DFT results

Compound, Space group, Case, Method, Remark, Result
SrN (strontium mononitride), C2/m, -, DFT-HSE06, doubtful: it includes the strain energy of another functional's geometry, E_form -0.42 eV/atom
Ni₂GdO₄, I4₁/a, -, DFT-PBEsol, -, lattice parameter a 5.573 angstrom; c-axis lattice parameter 9.515 angstrom
CoIr₈, I4/mmm, "(100) surface plane, 4.0 Å thick film", HISS, -, calculated bandgap energy 0.00 eV
AgAuCa₂, Fm3̄m, -, rMS-RPBEl, -, DOS within ~0.4 eV of EF 0.601 states/eV per atom
SrTiF₆ (strontium fluorotitanate), Fm3̄m, -, DFT-PBEsol, -, bulk modulus B0 53 GPa
ZnCd₄Mg₃O₈, Pmm2, "neutral v_Mg center (site 2 of 2), supercell of 32 atoms", N12, -, net μ_spin per cell 1.964 μ_B; max. atomic spin moment ms 0.212 μ_B
In₆P₂As₃Sb, P2/m, -, DFT-PBEsol, -, E_form -0.02 eV/atom
L12 Fe3Pt, Pm-3m, "Ga substituting for Fe, 1 in 24", DFT-PBEsol, -, DOS within ~0.4 eV of EF 1.181 states/eV per atom; spin polarization around the Fermi energy -25.51 %; max. atomic spin moment ms 2.599 μ_B